DFT results

At the PBEsol + SOC + Landauer transport level, F at the Σ3 (112)[1-10] symmetric tilt grain boundary (coherent twin) in bcc W (substituting for W, 8.13 solute atoms per nm²) (remark: the same calculation in r2SCAN missed its lab check on pure metals' clean boundaries; the solute changed the boundary's structure; may not be converged) shows an excess specific resistance relative to the clean boundary of 1.17 fΩ m², a resistance–area product (RA) of 2.36 fΩ m², an average electron reflection coefficient of 64.8 % and a Landauer–Büttiker conductance per unit area of 0.2747 ×10¹⁵ S/m².